formula; space group; system; functional; remark; result; experiment
Te; P3121; (0001) surface, 9.9 Å film; PET-OMAD-S (machine-learned potential); -; surface energy 0.4 J/m2; -
Ru₂B₃; P6₃/mmc; palladium replacing ruthenium, 3.57% Pd-doped; r²SCAN+rVV10; -; density of states within about 0.4 eV of the Fermi level 0.211 states/eV per atom; -
ZrTaAg; P4/nmm; (100) slab, 6.8 Å thick; DFT-r2SCAN; -; "mean distance to the nearest neighbour 2.819 Å; distance between the film's outermost nuclei 5.315 Å; shortest distance between two atoms 2.766 Å"; -
cubic ZnS; -; silicon replacing sulfur, substitution level 1/16; DFT-PBEsol; -; "theoretical widest gap near the Fermi level 1.163 eV; theoretical gap between filled and empty levels 0.000 eV"; undoped ZnS (zinc blende, F-43m): band gap = 3.68 eV (direct, bulk)
In₂Ga₂S₃Te; P3m1; neutral tellurium antisite on the sulfur site (site 3 of 3), 32-atom simulation cell, with respect to the elemental phases; r²SCAN+D4; -; defect formation energy 0.5 eV; -
SrAu₃Ag₂; P6/mmm; neutral strontium vacancy defect, 36-atom simulation cell, with respect to the elemental phases; r²SCAN+SOC; doubtful: it includes the strain energy of another functional's geometry; defect formation energy 2.6 eV; -
Ru₂Al₃; I4/mmm; antimony replacing ruthenium, substitution level 1/10; DFT-r2SCAN; doubtful: the average over energy may be far from the value at the Fermi level itself, and can even change the other way; density of states within about 0.4 eV of the Fermi level 0.276 states/eV per atom; -
ScTiIr; P31m; neutral Ir vacancy (9-fold site), 27-atom cell; DFT-PBEsol; -; density of states within about 0.4 eV of the Fermi level 1.125 states/eV per atom; -